Calculated properties

RuCoAl<sub>2</sub> (I4/mmm), [100] axis strained uniaxially by +2% / GGA-PBEsol / unit-cell parameter c: 11.61 Å / crystal density: 7.152 g/cm³ / mean NN distance: 2.506 Å / shortest Co–neighbor distance in the first coordination shell: 2.503 Å / largest Co–ligand distance in the first coordination shell: 2.557 Å / average strain perpendicular to the loading direction: -0.465 %
ScGe<sub>2</sub>SbTe<sub>5</sub> (P3m1), +0.75% (0001) biaxial strain / DFT-LDA / directional harmonic mean hole mass ⟨1/m<sub>h</sub>*⟩⁻¹: 0.140 m_0
Pb<sub>2</sub>SSe (R-3m) / GGA-PBEsol / C<sub>33</sub>: 81.14 GPa / C<sub>44</sub>: 49.33 GPa / Poisson's ratio (Voigt–Reuss–Hill average): 0.266 / polycrystalline P-wave velocity: 3.494 km s⁻¹ / shear sound speed (polycrystalline): 1.974 km s⁻¹ / Debye temperature Θ<sub>D</sub> from the average sound velocity: 217.8 K
YZnSi (P-62m) / PW91 / density of states N(E) averaged over approximately E<sub>F</sub> ± 0.2 eV: 0.633 states/eV per atom
Ge<sub>7</sub>C (Cm) / GFN1-xTB (tight binding) / softest optical mode frequency at q = 0 (negative if unstable): -91.43 cm^-1
Sn (Pm-3m), at a pressure of 1 GPa / GGA-PBE (remark: doubtful) / density of states N(E) averaged over approximately E<sub>F</sub> ± 0.2 eV: 0.588 states/eV per atom / average electron speed at the Fermi level: 13.18 10⁵ m/s
Fe<sub>2</sub>GeSi (P-6m2) / AM05 (remark: doubtful: it includes the strain energy of another functional's geometry) / formation energy from the elements: -0.27 eV per atom
Nb<sub>3</sub>AsP<sub>2</sub> (C2), +1.6% (100) biaxial strain / GGA-PBEsol / average volume per atom: 16.4 A^3/atom